DFT results

Compound & Space group & Case & Functional & Remark & Work function Φ [eV] \\
\hline
Sc₅Si₂Te₂ & - & (001) surface slab, about 11 Å thick, orientation given in the ordered crystal's axes, with yttrium in place of the outermost scandium & DFT-LDA & - & 2.84 \\
PtCu₄(110) surface & I4/mmm & 7.7-Å-thick slab & r2SCAN+SOC & - & 4.93 \\
PuTe(110) surface & Fm-3m & 4.3-Å-thick slab & PBEsol+SOC & - & 3.32 \\
BaIrCu(100) surface & C2/m & 21.2-Å-thick slab & r²SCAN & - & 2.39 \\
LaPd₂Ga(10-10) surface & P6₃/mmc & 11.4-Å-thick slab & HISS & - & 3.34 \\
Fe₄Rh₅Cu(101) surface & P4/mmm & 11.7-Å-thick slab & r²SCAN & - & 4.02 \\
AuGa(11-20) surface & P6₃/mmc & 9.6-Å-thick slab & vdW-DF3-opt1 & - & 4.62 \\
Mg₆AgAl(100) surface & I4/mmm & 6.7-Å-thick slab & HSE & - & 3.58 \\
Sc5MnCu4 & P4/mmm & (110) surface, 4.5 Å film & r2SCAN+rVV10 & - & 3.57 \\
Li₂CdSb(110) surface & Fm-3m & 9.5-Å-thick slab & DFT-LDA & - & 3.59 \\
NiAgIn2 & Imm2 & (010) surface, 10.8 Å film & HSE & doubtful: the cell's symmetry or starting geometry may have kept it from a lower structure & 4.17 \\
Zr₃NbN₄(11-20) surface & R-3m & 8.0-Å-thick slab & HSE & - & 2.84 \\
Zn₃In(110) surface & Cmcm & 9.7-Å-thick slab & DFT-LDA & - & 4.25 \\
ZrIr₂Zn(110) surface & Fm-3m & 4.4-Å-thick slab & HSE & - & 4.25 \\
Hf2Ga2Al & Fdd2 & (100) surface, 7.0 Å film & HSE03 & - & 4.00 \\
CrMo₂CN₂(11-20) surface & P-6m2 & 4.2-Å-thick slab & HSE & - & 4.18 \\
ScNi2Sb & Fm-3m & (110) surface, 8.7 Å film & r²SCAN & - & 3.74 \\
ScSb₅Se₆Te₃ & - & As substituting for Te (site 3 of 3) in a sheet, 1 in every 9 substituted & AM05 & doubtful & 4.83 \\
Ag2Cu7 & I4/mmm & (101) surface, 10.9 Å film & HSE & - & 4.20 \\
CuIn₄(001) surface & P4/nbm & 5.8-Å-thick slab & HSEsol & doubtful & 4.11 \\
V₃WRu₂(010) surface & Cmmm & 19.1-Å-thick slab & r²SCAN & - & 4.79 \\
MgZr₂Sn(100) surface & I4/mmm & 8.6-Å-thick slab & WC & - & 3.35 \\
PtAg₃(010) surface & C2/m & 8.5-Å-thick slab & r²SCAN & - & 4.44 \\
SrGa₂Al(110) surface & Pnma & 9.1-Å-thick slab & GGA-PBEsol & - & 3.55 \\
Ta₂InSe₂S₂(100) surface & Imm2 & 5.1-Å-thick slab & TM & doubtful & 4.37 \\
ThPtIn(10-10) surface & P-62m & 19.5-Å-thick slab & N12 & - & 2.84 \\
Y₂ZrN₃(10-10) surface & P-3m1 & 8.7-Å-thick slab & r²SCAN & - & 3.41 \\
CoCr₂Te₄(110) surface & C2/m & 11.2-Å-thick slab & r²SCAN & - & 4.99 \\
TaRuRhGe & - & (100) surface slab, about 8 Å thick, with platinum in place of the outermost rhodium & r²SCAN & - & 4.77 \\
InGa2B2Sb5 & R3m & (11-20) surface, 6.1 Å film & DFT-LDA & - & 4.20 \\
Fe₃Pt₂Pd & - & (101) surface slab, ~10 Å slab cut parallel to the {301} planes of the tetragonal parent structure & v2-sregTM & - & 4.57 \\
VTaCSe₂ & - & 2D sheet & GGA-PBEsol & doubtful & 4.80 \\